With HSE, we obtain for a substitutional hafnium impurity at the titanium site ($\mathrm{Hf_{Ti}}$) in D019 InTi$_3$ in P6$_3$/mmc (1/18 substitution) a density of states within about 0.4 eV of the Fermi energy of 0.666 states/eV per atom.
With r²SCAN, we obtain for NiFe$_3$ in I4/mmm a density of states within about 0.4 eV of the Fermi energy of 0.623 states/eV per atom, a spin polarization near the Fermi level of -57.61 % and a largest local magnetic moment (spin contribution) of 3.041 Bohr magnetons.
Calculations on MoW$_2$Ta$_2$ in R-3m with r2SCAN+SOC yield a density of states within about 0.4 eV of the Fermi energy of 0.565 states/eV per atom.
Calculations on a neutral W vacancy in NbWMo2 in P4/mmm (32-atom cell) with HSE yield a density of states within about 0.4 eV of the Fermi energy of 0.534 states/eV per atom.